First-principles data

We ran B3LYP-D4/C-PCM with 12 explicit outer waters on the neutral complex [Zr(C7H5O3)(OH)3(H2O)2] in water (octahedral, singlet, ligand bound by 1 carboxyl O, protonated at phenolic O; ligand, in any protonation state: salicylate) and found that its mean bond length from Zr to the ligand's carboxyl O is 2.183 Å, its mean bond length from Zr to hydroxide is 2.014 Å, its mean bond length from Zr to water is 2.293 Å, its number of hydrogen bonds donated to the outer waters is 6 and its number of hydrogen bonds accepted from the outer waters is 5.